Formula, Space group, System, Theory, Substitution energy [eV]
Ba3Al5, P63/mmc, "Ga substituting for Al (3-fold site), 1 in 20", r2SCAN, -0.5